Relaxed structures from a DFT study of CH3 adsorbed on Si-terminated NbSi2(10-12) precovered with 3.9 Cl per nm²

They can include metastable forms and reference structures, such as a clean host or a free molecule. Learned potentials proposed many of the starting structures, and made any amorphous part.

A slab (CCl6H3Nb27Si60), relaxed in rev-vdW-DF2 with the first 45 atoms held:
97
Lattice="14.3393 0 0 -4.658 10.7008 0 0 0 22.5" pbc="T T F"
Si 10.837 1.617 6
Si 6.56 2.243 6.037
Si -0.275 5.184 6
Si 9.787 5.81 6.037
Si 2.952 8.751 6
Si -1.325 9.377 6.037
Si 13.782 0.504 6.487
Si 2.67 4.071 6.487
Si 5.897 7.638 6.487
Nb 8.364 0.541 6.881
Si 4.105 1.081 6.863
Nb 11.592 4.108 6.881
Si 7.332 4.648 6.863
Nb 0.479 7.674 6.881
Si 10.559 8.215 6.863
Nb 0.284 2.986 7.313
Nb 3.511 6.553 7.313
Nb 6.738 10.12 7.313
Nb 1.702 0.082 7.744
Nb 4.929 3.648 7.744
Nb 8.156 7.215 7.744
Si 9.119 3.031 7.763
Si -1.993 6.598 7.763
Si 1.234 10.165 7.763
Si 12.238 1.901 8.138
Si 1.126 5.468 8.138
Si 4.353 9.035 8.138
Si 6.803 2.023 8.588
Si 2.526 2.649 8.626
Si 10.03 5.59 8.588
Si 5.753 6.216 8.626
Si -1.082 9.157 8.588
Si 8.981 9.783 8.626
Si 9.748 0.911 9.076
Si -1.364 4.478 9.076
Si 1.863 8.045 9.076
Nb 4.331 0.947 9.47
Si 0.071 1.487 9.451
Nb 7.558 4.514 9.47
Si 3.298 5.054 9.451
Nb 10.785 8.081 9.47
Si 6.525 8.621 9.451
Nb 10.589 3.393 9.901
Nb -0.523 6.96 9.901
Nb 2.704 10.526 9.901
Nb 12.005 0.493 10.291
Si 5.094 3.434 10.321
Nb 0.894 4.062 10.293
Si 8.323 7.002 10.321
Nb 4.124 7.637 10.292
Si -2.785 10.572 10.321
Si 8.22 2.305 10.696
Si 11.452 5.859 10.708
Si 0.344 9.426 10.708
Si 12.829 3.065 11.149
Si 1.72 6.635 11.146
Si 2.696 2.423 11.242
Si 5.92 5.988 11.238
Si 9.148 9.559 11.242
Si 4.959 10.207 11.156
Si 5.731 1.332 11.736
Si 8.952 4.896 11.735
Si -2.152 8.462 11.726
Nb 0.283 1.395 12.002
Nb 3.509 4.961 11.999
Nb 6.734 8.528 11.985
Si 10.473 1.85 12.169
Si -0.624 5.423 12.176
Si 2.606 8.972 12.186
Nb 3.358 0.222 12.43
Nb 6.583 3.793 12.423
Nb 9.811 7.358 12.423
Nb 7.99 0.811 12.808
Si 12.196 0.221 12.937
Si 1.131 3.799 12.934
Nb 11.201 4.393 12.867
Si 4.389 7.406 12.909
Nb 0.093 7.965 12.865
Si 4.234 2.771 13.115
Si 7.446 6.347 13.117
Si -3.656 9.907 13.115
Si 12.881 2.584 13.545
Si 8.895 3.098 13.476
Si 1.811 6.185 13.547
Si -2.215 6.689 13.481
Si 1.036 10.265 13.475
Si 5.091 9.742 13.749
Cl 3.408 1.57 14.769
Cl 6.608 5.136 14.761
Cl 9.822 8.71 14.761
Cl 6.778 0.434 15.164
Cl 9.914 4.039 15.163
Cl -1.197 7.648 15.16
C 5.386 9.474 15.611
H 6.18 8.731 15.778
H 4.457 9.127 16.088
H 5.68 10.428 16.076

A slab (CCl6H3Nb27Si60), relaxed in rev-vdW-DF2 with the first 45 atoms held:
97
Lattice="14.3393 0 0 -4.658 10.7008 0 0 0 22.5" pbc="T T F"
Si 10.837 1.617 6
Si 6.56 2.243 6.037
Si -0.275 5.184 6
Si 9.787 5.81 6.037
Si 2.952 8.751 6
Si -1.325 9.377 6.037
Si 13.782 0.504 6.487
Si 2.67 4.071 6.487
Si 5.897 7.638 6.487
Nb 8.364 0.541 6.881
Si 4.105 1.081 6.863
Nb 11.592 4.108 6.881
Si 7.332 4.648 6.863
Nb 0.479 7.674 6.881
Si 10.559 8.215 6.863
Nb 0.284 2.986 7.313
Nb 3.511 6.553 7.313
Nb 6.738 10.12 7.313
Nb 1.702 0.082 7.744
Nb 4.929 3.648 7.744
Nb 8.156 7.215 7.744
Si 9.119 3.031 7.763
Si -1.993 6.598 7.763
Si 1.234 10.165 7.763
Si 12.238 1.901 8.138
Si 1.126 5.468 8.138
Si 4.353 9.035 8.138
Si 6.803 2.023 8.588
Si 2.526 2.649 8.626
Si 10.03 5.59 8.588
Si 5.753 6.216 8.626
Si -1.082 9.157 8.588
Si 8.981 9.783 8.626
Si 9.748 0.911 9.076
Si -1.364 4.478 9.076
Si 1.863 8.045 9.076
Nb 4.331 0.947 9.47
Si 0.071 1.487 9.451
Nb 7.558 4.514 9.47
Si 3.298 5.054 9.451
Nb 10.785 8.081 9.47
Si 6.525 8.621 9.451
Nb 10.589 3.393 9.901
Nb -0.523 6.96 9.901
Nb 2.704 10.526 9.901
Nb 12.01 0.503 10.292
Si 5.101 3.44 10.311
Nb 0.896 4.057 10.286
Si 8.322 7.001 10.322
Nb 4.123 7.627 10.293
Si -2.791 10.571 10.32
Si 8.222 2.292 10.706
Si 11.446 5.868 10.701
Si 0.338 9.428 10.713
Si 12.84 3.068 11.139
Si 1.72 6.625 11.147
Si 4.947 10.199 11.144
Si 5.925 5.989 11.24
Si 9.15 9.556 11.242
Si 2.712 2.438 11.257
Si 5.71 1.355 11.741
Si 8.96 4.894 11.74
Si -2.16 8.46 11.735
Nb 0.282 1.396 11.995
Nb 3.52 4.95 12.005
Nb 6.737 8.528 12.001
Si 10.479 1.84 12.175
Si -0.635 5.415 12.164
Si 2.604 8.986 12.176
Nb 3.352 0.227 12.418
Nb 6.572 3.788 12.424
Nb 9.811 7.354 12.429
Nb 11.224 4.371 12.823
Si 12.267 0.283 12.912
Nb 7.969 0.829 12.86
Si 1.113 3.803 12.917
Si 4.364 7.37 12.932
Nb 0.091 7.952 12.868
Si 7.458 6.331 13.116
Si -3.658 9.913 13.121
Si 4.182 2.734 13.202
Si 8.91 3.126 13.479
Si 1.811 6.183 13.543
Si -2.215 6.665 13.481
Si 5.054 9.777 13.547
Si 1.004 10.252 13.469
Si 13.017 2.662 13.725
H 3.093 0.707 14.574
C 3.463 1.773 14.703
Cl 6.619 5.129 14.769
Cl 9.838 8.709 14.758
H 2.573 2.307 15.071
Cl 6.688 0.507 15.161
Cl 9.991 3.999 15.155
Cl -1.192 7.604 15.164
H 4.223 1.701 15.493
Cl -0.943 2.292 15.786
